Calculated properties

Crystal & Case & Theory & Remark & Result \\
\hline
a-HfO$_2$ with a surface OH coverage of 6.7 per nm² & diethylzinc adsorbed on a full inhibitor layer of aniline (bound by aniline + OH* → C6H6N* + H2O; 4.2 per nm²), 1.19 nm² cell & transition-state theory on HSE06-D3(BJ)//r2SCAN+rVV10 & not checked against measurements; one patch of a glass that a learned potential made; with estimated vibrations & Arrhenius activation energy of molecular desorption at 250 °C 0.51 eV; log10(k$_{des}$/s⁻¹) for molecular desorption at 150 °C 10.9; log10(k$_{des}$/s⁻¹) for molecular desorption at 250 °C 12.1; log10(k$_{des}$/s⁻¹) for molecular desorption at 350 °C 12.9 \\
bare tungsten(110) & MoO2Br2 adsorbed on a full inhibitor layer of (dimethylamino)trimethylsilane (bound by SiMe3(NMe2) → SiC5H14N* + ½ H2; 2.0 per nm²), less one molecule per cell,, 1.48 nm² cell & transition-state theory on rev-vdW-DF2//r2SCAN+rVV10 & not checked against measurements; with estimated vibrations & Arrhenius activation energy of molecular desorption at 400 °C 4.56 eV; log10(k$_{des}$/s⁻¹) for molecular desorption at 250 °C -24.9; log10(k$_{des}$/s⁻¹) for molecular desorption at 400 °C -15.0; log10(k$_{des}$/s⁻¹) for molecular desorption at 550 °C -8.8 \\
a-SiO$_2$ with a surface OH coverage of 4.1 per nm² & tricarbonyl(trimethylenemethane)ruthenium adsorbed on a full inhibitor layer of phenylphosphonic acid (bound by PhPO3H2 + OH* → PC6H6O3* + H2O; 3.4 per nm²), 1.45 nm² cell & transition-state theory on r2SCAN+rVV10 & not checked against measurements; one patch of a glass that a learned potential made; the slab has a lower form; with estimated vibrations & Arrhenius activation energy of molecular desorption at 250 °C 0.47 eV; log10(ν$_{des}$ / s⁻¹) for desorption of the intact molecule at 250 °C 17.6; log10(k$_{des}$/s⁻¹) for molecular desorption at 150 °C 11.9; log10(k$_{des}$/s⁻¹) for molecular desorption at 250 °C 13.0 \\
bare ruthenium(0001) & hydridodimethylaluminium adsorbed, 1.01 nm² cell & transition-state theory on r2SCAN+rVV10 & - & Arrhenius activation energy of molecular desorption at 250 °C 2.94 eV; log10(ν$_{des}$ / s⁻¹) for desorption of the intact molecule at 250 °C 18.8; log10(k$_{des}$/s⁻¹) for molecular desorption at 150 °C -16.2; log10(k$_{des}$/s⁻¹) for molecular desorption at 250 °C -9.5; log10(k$_{des}$/s⁻¹) for molecular desorption at 350 °C -5.0; log10(k$_{des}$/s⁻¹) for molecular desorption at 450 °C -1.7 \\
bare TiN(100) surface & SiH3(NSi2H6) adsorbed on a full inhibitor layer of aniline (bound by aniline → C6H6N* + ½ H2; 4.5 per nm²), less one molecule per cell,, 1.78 nm² cell & transition-state theory on optB88-vdW//r2SCAN+rVV10 & not checked against measurements; with estimated vibrations & Arrhenius activation energy of molecular desorption at 250 °C 1.14 eV; log10(k$_{des}$/s⁻¹) for molecular desorption at 150 °C 6.4; log10(k$_{des}$/s⁻¹) for molecular desorption at 250 °C 9.0; log10(k$_{des}$/s⁻¹) for molecular desorption at 350 °C 10.8 \\